Compound; Symmetry; System; Method; Surface energy [J/m2]
hexagonal N1 Ru1 W2; P63/mmc, no. 194; (0001) surface plane; r²SCAN; 2.04